First-principles data

Formula  Case  Theory  Ta(central)–N(leaving) Wiberg index  IAO net charge q(Ta) of the central atom [e]  IAO atomic charge on the departing N atom [e]  HOMO energy level (E$_{HOMO}$) [eV]  E(LUMO) (may correspond to a diffuse state) [eV]
TaO(OH)$_{2}$-NHTaO(OH)$_{2}$(aq)  starting structure, before any attack on the bond at the dash  ωB97M-V/SMD//B3LYP-D4  0.90  1.95  -1.04  -10.154  0.555